Computed values

We ran PBEsol ΔSCF on r2SCAN geometries on substitutional lanthanum on the zirconium site complexed with substitutional nitrogen on the oxygen site (LaZr–NO) in ordered Hf₀.₅Zr₀.₅O₂ (space group Pc) (polar orthorhombic phase, Hf and Zr in alternate (001) planes, charge +2, on the O site with 2 Hf at 2.04 to 2.13 Å and 1 Zr at 2.17 Å, atom: N with 2 O at 1.47 to 1.48 Å, 2 Hf at 2.12 to 2.28 Å and 1 La at 3.20 Å, part of the defect) (remark: such values missed their lab check) and found that its N 1s core-level binding energy shift relative to substitutional N on the O site in charge state -1 is 5.95 eV. We ran r²SCAN on iron-doped wurtzite GaN (16.7% of cation sites) (fully relaxed, single Ga₄₀Fe₈N₄₈ SQS) (remark: not checked against measurements; an electronic state is unsure) and found that its static dielectric tensor component ε11 = ε22 at constant strain (3 ∥ c) is 10.56 and its static dielectric tensor component ε33 at fixed strain is 11.79. We ran HSE on substitutional aluminum on the tin site complexed with substitutional aluminum on the tin site (AlSn–AlSn) in rutile SnO₂ (space group P4₂/mnm) (charge 0, spin 1, about C1 symmetry, nucleus: O with 2 Al at 2.12 to 2.17 Å and 1 Sn at 2.21 Å, with the most spin) and found that its p contribution to the site's PAW-sphere spin magnetisation is 0.727 electrons. When interstitial H near SiO₂-covered polar faces of Al₀.₂₅Ga₀.₇₅N (1.0 Å into the amorphous SiO2 from interface 1, the metal face, (0001), of Al0.25Ga0.75N against SiO2, bonded to 1 O at charge +1, bonded to 1 Ga at charge -1, Fermi level at the VBM of Al0.25Ga0.75N, against H2 molecules) is calculated with HISS (remark: one site in one model; not checked against measurements), the defect formation energy in charge state +1 is -3.44 eV and the defect formation energy in charge state -1 is 3.05 eV. When TiN(100) with one N at 4.3 Å depth replaced by Ir is calculated with r2SCAN+rVV10 on rescaled rev-vdW-DF2 geometries (remark: the same calculation in rev-vdW-DF2 missed its lab check on pure metals), the substitutional formation energy of Ir on the N site relative to bulk Ir and NH₃(g) − 3/2 H₂ is 7.28 eV. We ran r2SCAN+rVV10 on the short-circuited TiN(111)/wz-Al₀.₆₇Sc₀.₃₃N(0001)/TiN(111) heterostructure with each electrode terminated by its Ti plane (8 cation monolayers, minority cation in zigzag chains, rock-salt TiN adapted to the film's in-plane lattice, sharp single-domain model, top contact with its interfacial metal plane replaced by Ru, polarization pointing from the top interface toward the bottom) (remark: not checked against measurements; the electrode is strained by up to 5.6%; an electrode reconstructed) and found that its out-of-plane electric field in the film (negative when opposite to the polarization) is -0.2 MV/cm. We ran rev-vdW-DF2 on NH₃(ads) → NH₂(ads) + H(ads) on Ru(0001) at a CH₂CHCH₂ precoverage of 2.9 nm⁻² (lateral cell area: 1.02 nm²) (remark: not checked against measurements) and found that its surface reaction energy ΔE, each adsorbate in its own cell is -0.52 eV. We ran HISS on interstitial oxygen close to the interface of a-HfO₂ on 1L WS₂ (0.3 Å into the monolayer WS2 from interface 1, bonded to 3 Hf at charge +1, bonded to 3 Hf at charge -2, Fermi level at the VBM of monolayer WS2, against O2 molecules) (remark: one site in one model; the defect moves or rebonds away from this site; its depth differs with its charge; not checked against measurements) and found that its defect formation energy in charge state +1 is 0.35 eV. When the band of the O-H stretch of hydrogen-bonded OH bonded to Ge (the lower in wavenumber of 2 such; one mode per cell) at the reacting site after the step Ge-O-H* + Hf(NMe2)4 → Ge-O-Hf(NMe2)3* + HNMe2 (earlier: GeCl4 binds at O-H and loses Cl as HCl, then H2O replaces the grafted group's Cl with OH, releasing HCl (three times)) on α-cristobalite SiO2(101) with 4.9 single silanols per nm² (1.6 nm² cell) is calculated with GGA-PBEsol (remark: not checked against measurements; the product may have lower forms), the IR intensity per cell with the field normal to the surface is 360 km/mol. When an O atom (of a hydroxyl; neighbours Zn at 2.06 Å (which has 4 O), Zn at 2.07 Å (4 O), In at 2.27 Å (5 O); H at 0.967 Å; 0.97 Å from the defect) at an O vacancy holding two H (charge +2; as one H on metal and a hydroxyl; the missing O was bonded to 3 In and 1 Zn; nearest metals In at 2.1 Å, In at 2.1 Å, Zn at 2.5 Å, In at 2.6 Å and Zn at 3.2 Å) in a-InGaZnO (In:Ga:Zn = 2:1:3) is calculated with LAK ΔSCF on r2SCAN geometries (remark: a learned potential made the glass; without the cell's charged background, about 0.2 eV higher per unit of positive charge), the ΔBE(O 1s) relative to the O mean in the defect-free film is 2.05 eV. We ran PBE0-D3(BJ)//ωB97X-D3(BJ) on the product complex of the gas-phase silylation MoHCp(CO)3 + SiH4 → MoH(SiH3)(CO)3 + CpH (multiplicity: singlet) (remark: not checked against measurements) and found that its H − H(separated reactants) at 298 K is 53.5 kJ mol⁻¹. When orthorhombic YCoGe₂ (space group Cmcm) is calculated with r²SCAN (remark: not checked against measurements), the area fraction of open FS sheets is 99 %. We ran ωB97X-D3(BJ) on the gas-phase adduct of Sc(NH₂)Cl₂ with NH₃ preceding protonolysis to Sc(NH₂)₂Cl and HCl (multiplicity: singlet) and found that its r_Sc–Cl (bond cleaved in the reaction) is 2.33 Å, its Mayer bond order of the reaction's scissile Sc–Cl bond is 0.96, its r_H–N (bond cleaved in the reaction) is 1.02 Å, its Mayer bond order of the reaction's scissile H–N bond is 0.96, its Sc-N internuclear distance for the bond formed in going from reactants to products is 2.28 Å and its Mayer bond order of the new Sc–N bond made by the reaction is 0.39. When substitutional lanthanum on the aluminum site complexed with substitutional zirconium on the aluminum site (LaAl–ZrAl) in corundum (Al₂O₃) (charge -1, spin 1, about C1 symmetry, nucleus: Zr with 6 O at 2.08 to 2.24 Å, part of the defect and with the most spin) is calculated with HSE (remark: hardly checked against measurements for such a metal; much of the isotropic part may be the PAW potential's error; the isotropic part is numerically unsure by about 3 MHz; the orbital term is left out, and may be large; the isotropic part lacks core polarization), the ⁹¹Zr hyperfine interaction tensor eigenvalue closest to zero is 28.9 MHz, the intermediate-magnitude principal value of the ⁹¹Zr hyperfine tensor is 63.5 MHz and the zirconium-91 principal hyperfine coupling (largest in magnitude) is 68.4 MHz. We ran HISS on a Ge vacancy near the interface of SiO2 on Ge(001) (7.7 Å into the Ge from interface 1, at a site bonded to 4 Ge) (remark: one site in one model; one charge is only metastable; not converged with the cell's size; the same calculation in HSE06 missed its lab check) and found that its (+1/0) charge transition level above the Ge VBM is -0.04 eV and its (-3/-4) charge transition level above the Ge VBM is 1.18 eV. We ran r²SCAN on substitutional sulfur on the arsenic site complexed with a hydrogen interstitial (S_{As}–Hᵢ) in GaAs (charge 0, C3v symmetry, local vibrational mode: the 3rd highest of 4, 2-fold degenerate) (remark: may lie within the host's longitudinal optical band) and found that its fraction of the mode's kinetic energy localized on the defect's S atom is 0.46, its fractional contribution to the mode kinetic energy from a Ga neighbour 1.61 Å away from the H of the defect is 0.09, its mode kinetic energy fraction on the top contributor of 3 nearby As atoms is 0.05, its fractional contribution of a nearby arsenic atom to the kinetic energy of the mode (2nd highest of 3 such contributions) is 0.05, its squared amplitude of the normalized mass-weighted eigenvector on a nearby As atom (3rd largest value among 3 such atoms) is 0.04 and its fraction of the mode's kinetic energy on a Ga atom 2.39 Å from the defect's S atom (largest fraction among 3 such atoms) is 0.04.